First-principles data

With MACE-MPA-0 (machine-learned potential), we obtain for the β-cristobalite SiO₂(110) surface in I-42d (7.1 Å film) a surface energy γ of 1.90 J/m^2. When SiO2 (phase not stated) is measured, the mean surface energy is 0.287 J/m² (surface free energy in vacuo).

With MEAM (force field), we obtain for the CuPt₃(110) surface in Pmmm (6.8 Å film) a surface energy γ of 1.65 J/m^2.

With GGA-PBE, we obtain for the C11b MoGe₂(001) surface (8.2 Å film) (remark: doubtful: it includes the strain energy of another functional's geometry) a surface energy γ of 1.35 J/m^2.

With PET-OMAD-S (machine-learned potential), we obtain for the InTlS₂-III(11-20) surface (5.7 Å film) a surface energy γ of 0.46 J/m^2.

Calculations on the Ag₃LiBr₄(010) surface in C2/m (10.2 Å film) with GGA-PBE yield a surface energy γ of 0.20 J/m^2.

With GGA-PBEsol, we obtain for the Cd₂SSe(110) surface in P4/mmm (11.1 Å film) a surface energy γ of 0.31 J/m^2.

With SCAN, we obtain for the GaPO₄(100) surface in I-4 (4.9 Å film) (remark: doubtful: it includes the strain energy of another functional's geometry) a surface energy γ of 1.02 J/m^2.

Calculations on the Al₅P₃As₂(100) surface in Imm2 (4.0 Å film) with r2SCAN meta-GGA (remark: doubtful: it includes the strain energy of another functional's geometry) yield a surface energy γ of 0.76 J/m^2.

With PET-OMAD-S (machine-learned potential), we obtain for the MoHfAs₂(010) surface in Imm2 (3.5 Å film) a surface energy γ of 1.77 J/m^2.

With r2SCAN meta-GGA, we obtain for the β-FeB(001) surface (5.9 Å film) (remark: doubtful: it includes the strain energy of another functional's geometry) a surface energy γ of 2.42 J/m^2.

With PET-OMat-S (machine-learned potential), we obtain for the TiCs₂Cl₃Br₃(11-20) surface in R3m (11.1 Å film) a surface energy γ of 0.06 J/m^2.

With r2SCAN meta-GGA, we obtain for the B20 NiSi(001) surface (11.2 Å film) a surface energy γ of 0.89 J/m^2.